[HSE06 on r²SCAN geometries] amorphous In-Ga-O with In:Ga = 1:2, O atom (bonded to 2 In and 1 Ga; 2.76 Å from the defect) at an O vacancy (charge 0; the missing O was bonded to 1 In and 2 Ga; nearest metals Ga at 1.7 Å, In at 1.8 Å, Ga at 2.4 Å, Ga at 3.4 Å and Ga at 3.4 Å) (remark: such values missed their lab check; a learned potential made the glass; it may ionize in a larger cell): C_Q(¹⁷O) = 4.76 MHz